HSE06 at r²SCAN's lattice predicts that N on the O site complexed with Sr on the Hf site in baddeleyite-type hafnium oxide (charge -1, at a 3-fold site of O, C1 symmetry, local vibrational mode: the only one) (remark: its lab check passed, but had no case like this; may lie within the host's longitudinal optical band) has a harmonic wavenumber of 893 cm⁻¹.
HSE06 on r²SCAN geometries predicts that an O atom (bonded to 1 In, 1 Ga and 2 Zn; 3.48 Å from the defect) at interstitial H (charge -1; as a hydroxyl; nearest metals Ga at 2.3 Å, Ga at 2.6 Å, In at 2.9 Å, Ga at 2.9 Å and Zn at 3.0 Å) in amorphous InGaZnO4 (cooled at 270 K/ps) (remark: such values missed their lab check; a learned potential made the glass; metals trap two of the electrons, and in HSE06 such forms are almost never as stable as charge +1; includes a lasting rearrangement of the glass) has a C_Q(¹⁷O) of 2.53 MHz.
r²SCAN-D4/SMD//B3LYP-D4 with 12 explicit outer waters gives the aqueous half-reaction [SnF2(H2O)4]²⁺ + 2 e⁻ ⇌ [SnF2(H2O)] + 3 H2O (remark: the method's mean absolute error on like measurements is 0.30 V) a standard reduction potential E° versus the standard hydrogen electrode of 0.09 V.
transition-state theory on optB88-vdW//r²SCAN+rVV10 predicts that the reaction C-H* + RuO4 → C-(RuO4·H)* at a full inhibitor layer of methanesulfonic acid (bound by MeSO3H + OH* → CH3SO3* + H2O; 0.7 per nm²) on methylated a-SiO₂ representing SiOCH, with surface densities of 2.8 nm⁻² for Si-CH₃ and 1.4 nm⁻² for OH (surface cell area 1.45 nm², p = 10 Pa) (remark: not checked against measurements; one patch of a glass that a learned potential made; the product can fall back, so it assumes a further step that takes 1 s; the slab may have a lower form; with estimated vibrations) has a log10(net TOF / s⁻¹) at 150 °C, without competing reactions of -8.3, a log10(net TOF / s⁻¹) at 250 °C, without competing reactions of -8.3 and a log10(net TOF / s⁻¹) at 350 °C, without competing reactions of -9.0.
scalar-relativistic ωB97M-V predicts that an isolated system of one neutral magnesium atom and one neutral technetium atom (lowest electronic state found, relative to the separated-atom limit) (remark: not checked against measurements) has a pair interaction energy at an interatomic distance of 1.1 Å of 61.99 eV, a pair interaction energy at an interatomic distance of 1.2 Å of 40.28 eV, a pair interaction energy at an interatomic distance of 1.3 Å of 26.55 eV, a pair interaction energy at an interatomic distance of 1.4 Å of 17.97 eV, a pair interaction energy at an interatomic distance of 1.5 Å of 11.90 eV and a pair interaction energy at an interatomic distance of 1.6 Å of 7.889 eV.
DD-RSH-CAM predicts that Ag on the Ga site in α-gallium oxide [No. 167] has a most positive thermodynamically stable charge state of 2 e and a lowest thermodynamically stable charge state of -2 e.
HSE06 hybrid DFT gives Zn_Hf point defect close to the interface of amorphous HfO₂ on amorphous InGaZn₄O₇ (at a depth of 4.7 Å in amorphous HfO₂ from interface 1, 7-fold coordinated by O) (remark: one site in one model; shallow levels aren't counted; its depth differs with its charge) a q(EF = E_VBM), a-InGaZn₄O₇ of 0.00 e and a q(EF = E_CBM), a-InGaZn₄O₇ of -2 e.
PBEsol ΔSCF on r²SCAN+rVV10 geometries gives an N atom (bonded to 2 C and Sn, and to Ir of the surface; one of 2 alike) of intact adsorbed Sn(NMe2)4 on bare Ir(111) (coverage 0.98 per nm²) (remark: its lab check passed, but had no case like this; partly dissociated, with a bond stretched by over 18%; at best metastable, as a reacted form is lower) a N 1s core-level binding energy relative to EF (calibrated against one experimental peak) of 397.95 eV.
r²SCAN+rVV10 gives the reaction [C11H19O2]* + Hf(NMe2)4 → NMe2* + [C11H19O2]Hf(NMe2)3 (Hf(NMe2)4 = tetrakis(dimethylamido)hafnium) at a full inhibitor layer of 2,2,6,6-tetramethyl-3,5-heptanedione (enol) (bound by Hthd + NH2* → C11H19O2* + NH3; 1.7 per nm²) on a-Si₃N₄ with an areal density of 4.3 per nm² for NH₂ and 4.3 per nm² for NH (lateral cell area: 1.16 nm²) (remark: not checked against measurements; from a constrained structure, not a true saddle; its edge-sharing tetrahedra may be unusually reactive; one patch of a glass that a learned potential made; the slab has a lower form) a saddle-point energy relative to the isolated reactants of 6.31 eV and an activation barrier from the adsorbed state of 7.00 eV.
HSE06 on r²SCAN geometries gives a Zn atom (bonded to 4 O; 3.53 Å from the defect) at an O vacancy holding one H (charge +1; as H on metal; the missing O was bonded to 1 Ga and 2 Zn; nearest metals Ga at 1.9 Å, Zn at 2.0 Å, Zn at 2.3 Å, In at 3.0 Å and Ga at 3.4 Å) in amorphous In-Ga-Zn oxide (In:Ga:Zn = 5:1:3) (remark: such values missed their lab check; a learned potential made the glass) a zinc-67 quadrupolar coupling C_Q of 41.0 MHz.
ωB97X-D3(BJ) predicts that the transition state of the gas-phase silylation Ti(N(CH3)2)2Cl2 + SiH4 → Ti(N(CH3)2)(SiH3)Cl2 + HN(CH3)2 (on the singlet potential energy surface) has a length of the Ti-N bond being cleaved of 1.98 Å, a Mayer bond order for the Ti-N bond being cleaved of 0.70, a length of the H-Si bond being cleaved of 1.80 Å, a Mayer bond order for the H-Si bond being cleaved of 0.42, a bond-forming Ti···Si distance of 2.83 Å and a Mayer bond order of the forming Ti-Si bond of 0.51.
r²SCAN+rVV10 predicts that 4-atom Ag cluster on the Cu(100) surface (adsorbed without reacting with the surface) (remark: this method missed its lab check) has an energy of the heaped or upright form less the flat-lying form of 0.98 eV.
HSE06 hybrid DFT predicts that interstitial Co in zinc-blende ZnSe [F-43m] (remark: a lower state may be missing; less sure for a partly filled d or f shell; the host's gap may be too narrow; this method missed its lab check) has a (2+/1+) charge transition level above the VBM of 0.49 eV and a (2+/1+) charge transition level below the CBM of 1.93 eV.
rev-vdW-DF2 gives a layer of CH₃C adsorbed on the molybdenum/silicon-terminated (110) face of tetragonal-phase MoSi₂ (simulation cell of 1.25 nm² in the surface plane) (remark: not checked against measurements; the surface itself rearranges) an E_f per adsorbate at 8.8 nm⁻² (average, referenced to CH₄(g) and H₂(g)) of 2.08 eV, an E_f per adsorbate at 9.6 nm⁻² (average, referenced to CH₄(g) and H₂(g)) of 2.22 eV and an E_f per adsorbate at 10.4 nm⁻² (average, referenced to CH₄(g) and H₂(g)) of 2.35 eV.
r2SCAN meta-GGA predicts that body-centered cubic Mo(110) with one adsorbed Si atom in each surface cell (slab cell with in-plane area A = 112 Å^2) (remark: not checked against measurements) has a share of surface-reflected electrons that conserve k∥ of 0.74 and a R_inter (fraction of electrons reflected into another band) of 0.22.
detailed balance with unit sticking on RPBE//rev-vdW-DF2 predicts that Zn(C2H5)F adsorbed on Rh(111) (remark: the same calculation in rev-vdW-DF2 missed its lab check on binding energies; some starts fell apart, so it may be short-lived) has a log10 of the desorption rate constant in s⁻¹ at 200 °C of 13.1, a log10 of the desorption rate constant in s⁻¹ at 300 °C of 13.5 and a log10 of the desorption rate constant in s⁻¹ at 400 °C of 13.8.
PBE0-D3(BJ) predicts that gaseous AlH2(CH3CH(CH3)O) has an electric dipole moment of 0.94 D, an orbital energy of the HOMO, ε_HOMO of -8.03 eV, a calculated HOMO-LUMO gap of 6.99 eV, a ZPVE of 293.1 kJ/mol and a standard molar entropy S°_m(298 K) of 351 J/(mol K).
ωB97X-D3(BJ) predicts that gaseous GaH2Me (name: dihydrido(methyl)gallium) has a ZPE of 1.323 eV, an ω_min (harmonic) of 20 cm⁻¹ and a highest harmonic frequency ω_max of 3159 cm⁻¹.
HSE06 hybrid DFT predicts that O at a substitutional site in silicon-I (ground-state structure at each charge state q) (remark: a charge isn't stable at this strain) has a change in defect formation energy at -1.5% volumetric strain under hydrostatic deformation, charge state +1, Fermi level at the VBM of -48 meV, an E_f(ε) − E_f(0) for charge state q = +1 with EF at the VBM, biaxial strain ε = -2% in the (001) plane, most favorable orientation of -254 meV, an E_f(ε) − E_f(0) for charge state q = +1 with EF at the VBM, biaxial strain ε = +2% in the (001) plane, most favorable orientation of 84 meV and a formation enthalpy change of the defect in charge state +1 with uniaxial loading along [110] to -1% strain, preferred orientation, Fermi energy at the valence-band edge of -54 meV.
ωB97M-V//ωB97X-D3(BJ) predicts that the gas-phase dissociative ionization e⁻ + LuOF → LuO⁺ + F + 2 e⁻ (remark: not checked against measurements) has a thermochemical threshold Eth(0 K) of 12.53 eV.
r²SCAN+rVV10//rev-vdW-DF2 predicts that CH₃CH₂C(C)(O)CHCC(a) → CH₃CH₂C(C)O(a) + CHCC(a) on the ruthenium (101̄5) surface (remark: not checked against measurements) has a ΔrE for separately adsorbed species of -0.64 eV.
r²SCAN+rVV10 predicts that an S vacancy near the interface of an amorphous HfO₂ layer on a WS₂ monolayer (1.5 Å into the monolayer WS2 from interface 1, total charge 0, reaction: the S vacancy + H2 → 2 H on its cations) (remark: one path at one site in one model; not checked against measurements) has an energy barrier from the initial state to the transition state of 0.62 eV, a reverse activation energy of 1.12 eV and an EFS − EIS of -0.50 eV.
r²SCAN+rVV10//rev-vdW-DF2 gives the reaction CH3CO* → CH3* + CO* on Pt(111) (remark: the same calculation in rev-vdW-DF2 missed its lab check) an intrinsic activation energy of the surface step, from the adsorbed reactant of 1.38 eV.
r2SCAN meta-GGA gives the β-Sn (103)[010] symmetric tilt grain boundary (remark: r2SCAN puts another bulk phase lower; may depend on the cell's size) a site-to-nucleus distance of the largest interstitial site of 2.78 Å.
DFT-LDA predicts that Mg-doped wurtzite ZnO with Mg on 58.3% of cation sites (0 GPa, Mg₂₈Zn₂₀O₄₈ quasirandom supercell, single configuration) (remark: not checked against measurements) has a cell length a of 3.222 Å and a c-axis lattice constant of 5.076 Å.
transition-state theory on r²SCAN+rVV10 predicts that Si2Cl6 adsorbed on a full inhibitor layer of aniline (bound by aniline → C6H6N* + ½ H2; 2.0 per nm²) on clean (110) facet of W (surface cell area 1.48 nm², p = 10 Pa) (remark: not checked against measurements; with estimated vibrations) has a log₁₀ of the equilibrium fractional surface coverage of the undissociated molecule at 400 °C, reactions excluded of 0.0.
r²SCAN+rVV10 with HSE06 band edges predicts that Ag on W's site in 2H-WS2 [P63/mmc] (remark: a lower state may be missing) has a lowest thermodynamically stable charge state of -2 e.
r²SCAN + Boltzmann transport with a constant mean free path gives La2BiO2 [I4/mmm] (r2SCAN structure) (remark: not checked against measurements) a [ρ(B) − ρ(0)]/ρ(0) (orbital, B ⊥ J, mean of three axes, Bλ = 100 T nm) of 0.69 %, a [ρ(B) − ρ(0)]/ρ(0) (orbital, B ⊥ J, mean of three axes, Bλ = 1000 T nm) of 23 %, a three-axis-averaged longitudinal orbital magnetoresistance at Bλ = 100 T·nm of 0.27 % and a three-axis-averaged longitudinal orbital magnetoresistance at Bλ = 1000 T·nm of 4.9 %.
LAK on r²SCAN geometries predicts that a Zn atom (bonded to 4 O at 1.92 to 2.03 Å) in amorphous phase of In-Ga-Zn-O with 1:3:2 cation stoichiometry (defect-free, melt-quenched sample 7) (remark: such values missed their lab check; a learned potential made the glass) has a zinc-67 quadrupolar coupling C_Q of 25.3 MHz.
r²SCAN+rVV10 predicts that a parallel bilayer of MoSe2 in AbA BcB stacking (at +4% biaxial strain, sites lettered from the bottom, anions in capitals) (remark: not checked against measurements) has a zone-center VBM energy with the top-side vacuum level set to zero of -5.197 eV, a fraction of the VBM probability density in layer 1 from the bottom of 45 %, a fraction of the VBM probability density in layer 2 from the bottom of 55 %, a K-valley conduction band edge Ec relative to the vacuum level on the upper side of -4.641 eV, a fraction of the CBM probability density in layer 1 from the bottom of 100 % and a fraction of the CBM probability density in layer 2 from the bottom of 0.00 %.
r2SCAN meta-GGA gives a freestanding 1.13 nm (110) film of cobalt disilicide [No. 225] (6 layers of atoms, upper face decorated with ordered fluorine adatoms (5 nm⁻²), J ∥ [001], T = 300 K) (remark: not checked against measurements) a width-normalised Sharvin conductance GSh/W of 5.69 G₀/nm, a G_ballistic/A of 0.391 ×10¹⁵ S/m², a Sharvin conductance per unit area relative to the bulk value of 0.493, a conductivity relative to bulk at the same constant relaxation time of 0.190 and a ballistic conductance relative to the clean film along the same crystal direction of 1.04.
r2SCAN meta-GGA gives fcc Al with a Σ19 (116)[11̄0] symmetric tilt grain boundary (remark: not checked against measurements; a lower structure may exist; the cut leaves faces that lie above the crystal's plain ones) a work of separation of 1.74 J m⁻².